## alpha-Nb₂C (space group No. 62), (010) facet, 4.6 Å film
r²SCAN results
E_surf: 3.1 J/m^2

## RbLi2F3 (space group I4/mmm), (100) surface, 7.7 Å film
PET-MAD-S 1.6 (machine-learned potential) results
E_surf: 0.5 J/m^2

## ScAg₈ (space group No. 139), (110) facet, 6.1 Å film
PET-OMat-S (machine-learned potential) results
E_surf: 0.8 J/m^2

## YIrBi (space group No. 189), (10-10) facet, 13.1 Å film
r²SCAN results
E_surf: 1.0 J/m^2

## Co₂PdNi₂ (space group No. 139), (101) facet, 10.0 Å film
PET-OMat-S (machine-learned potential) results
E_surf: 2.1 J/m^2

## Y₂Cr₂CSi₂ (space group No. 12), (100) facet, 4.3 Å film
r²SCAN results
E_surf: 2.0 J/m^2

## L12 PtNi₃, (111) facet, 4.2 Å film
LDA results
E_surf: 2.3 J/m^2

## Ru₃RhAl₄ (space group No. 139), (100) facet, 6.3 Å film
PBEsol results
E_surf: 2.5 J/m^2

## CuBiSF₂ (space group No. 63), (110) facet, 7.3 Å film
r²SCAN results
E_surf: 0.3 J/m^2

## TiO2-II (space group Pbcn), (110) surface, 7.0 Å film
SevenNet-l3i5+D3(BJ) (machine-learned potential) results
E_surf: 1.1 J/m^2
expt.: TiO2 (rutile, P42/mnm): mean surface energy = 2.2 J/m² (calorimetry)

## Pd₅Cu₄ (space group No. 139), (101) facet, 10.1 Å film
WC results
remark: doubtful: it includes the strain energy of another functional's geometry
E_surf: 2.0 J/m^2

## La5P4As (space group Immm), (001) surface, 10.6 Å film
PBEsol results
E_surf: 1.3 J/m^2

## Hf3Zr3GaSb2 (space group P-62m), (10-10) surface, 19.5 Å film
r²SCAN results
E_surf: 1.8 J/m^2

## Mg₅La₂Y (space group No. 139), (110) facet, 12.9 Å film
HSE06 results
remark: doubtful: it includes the strain energy of another functional's geometry
E_surf: 0.9 J/m^2

## TiSi₂C₃ (space group No. 44), (100) facet, 9.4 Å film
PET-OMat-S+D3(BJ) (machine-learned potential) results
E_surf: 2.4 J/m^2

## D019 WIr3 (space group P63/mmc), (10-11) surface, 9.7 Å film
LDA results
remark: doubtful: it includes the strain energy of another functional's geometry
E_surf: 4.2 J/m^2

## Hf6CN5 (space group Cmmm), (010) surface, 13.6 Å film
r²SCAN results
E_surf: 1.5 J/m^2

## Rb₂TeO₂F₄ (space group No. 12), (110) facet, 10.4 Å film
r²SCAN results
E_surf: 0.2 J/m^2

## KHBr2 (space group I4/mcm), (100) surface, 3.6 Å film
SCAN results
remark: doubtful: it includes the strain energy of another functional's geometry
E_surf: 0.2 J/m^2

## CaLaPTe (space group No. 160), (11-20) facet, 15.1 Å film
HSE06 results
E_surf: 0.9 J/m^2

## Cs₂PbCl₆ (space group No. 164), (10-10) facet, 12.6 Å film
LDA results
remark: doubtful: it includes the strain energy of another functional's geometry
E_surf: 0.2 J/m^2

## CaRu₂O₆ (space group No. 162), (11-20) facet, 7.8 Å film
HSE06 results
remark: doubtful: it includes the strain energy of another functional's geometry
E_surf: 0.4 J/m^2

## Si₄C (space group No. 141), (101) facet, 10.4 Å film
r²SCAN+D3(BJ)-ATM results
E_surf: 1.3 J/m^2

## SrAu₂AgZn₂ (space group No. 164), (10-10) facet, 7.7 Å film
r²SCAN results
E_surf: 1.0 J/m^2